Computed values

orthorhombic scandium molybdate, Nb dopant on a Mo site, 8d: 0.14, 0.4, 0.38 by r²SCAN with HSE06 band edges (remark: further charges may be stable) -> N_unpaired (q = +2) 1, N_unpaired (q = -1) 0.00
zircon-type yttrium arsenate, interstitial As by DFT-HSE06 -> trap level Et − Ev (+5/+3) 1.02 eV, trap depth Ec − Et (+5/+3) 5.09 eV, trap level Et − Ev (+2/+1) 2.66 eV, trap depth Ec − Et (+2/+1) 3.45 eV, trap level Et − Ev (+1/0) 3.93 eV, trap depth Ec − Et (+1/0) 2.18 eV